Calculated properties

Cs3NpO2Cl4 (No. 15) was studied in HSE06 hybrid DFT, where its ion-clamped dielectric constant equals 2.60, its real part of the refractive index equals 1.61, its Δn equals 0.026, its optical reflectivity at photon energies below Eg equals 0.055 and its optical polarizability equals 26.0 Å³ per formula unit.
Cr2SnTeO8 (No. 65) (at a temperature of 300 K) was studied in r2SCAN+U, where its upper cut-off frequency enclosing 50% of the integrated spectral thermal conductivity κ(ω) equals 97 cm-1 and its upper cut-off frequency enclosing 90% of the integrated spectral thermal conductivity κ(ω) equals 242 cm-1.
Within r2SCAN+U and HSE06, BaTmFe4O7 (No. 4) is found to have a highest longitudinal piezoelectric constant e of 0.85 C/m2, a max. longitudinal piezo coefficient d of 9.6 pC/N, a largest piezoelectric shear constant d of 18.4 pC/N, an absolute value of the hydrostatic piezoelectric charge coefficient of 0.1 pC/N, a max. longitudinal piezo voltage constant g of 64.2 mV m/N and a square of the maximum thickness-mode electromechanical coupling factor of 2.8 %.
Within HSE06 hybrid DFT, MgZn3W4O16 (P2) is found to have an ion-clamped dielectric constant of 4.37, a real part of the refractive index of 2.09, a Δn of 0.138, an optical reflectivity at photon energies below Eg of 0.125 and an optical polarizability of 33.2 Å³ per formula unit.
Within r2SCAN and PBEsol+U, Zn4MnSe5 (No. 8) is found to have a 46 component of the elastic stiffness tensor in Voigt notation of 7.5 GPa.
ordered Mg0.2Cd0.8Te (No. 119) (at a temperature of 300 K) was studied in r2SCAN+rVV10, where its κph equals 3.5 W/(m·K), its isotopically pure lattice thermal conductivity equals 3.5 W/(m·K), its κph with boundary scattering for 100 nm grains equals 1.8 W/(m·K), its lattice heat diffusivity equals 3.0 mm²/s, its volumetric heat capacity at constant volume equals 1.17 MJ/(m³ K) and its heat-capacity-weighted mean anharmonic linewidth relative to frequency (%) equals 2.1.
V(BF4)2 (No. 12) was studied in r2SCAN+U+rVV10 and HSE06, where its ion-clamped dielectric constant equals 1.92, its ionic permittivity equals 1.46, its real part of the refractive index equals 1.39, its Δn equals 0.058, its optical reflectivity at photon energies below Eg equals 0.026 and its optical polarizability equals 7.08 Å³ per formula unit.
Ca2ZnSnO5 (Cmc21) (at 600 K) was studied in r2SCAN meta-GGA, where its median mean free path of heat carriers equals 3.9 nm, its thermal-conductivity-weighted median phonon group velocity equals 2.7 km/s and its median lifetime of the phonons responsible for heat conduction equals 1.5 ps.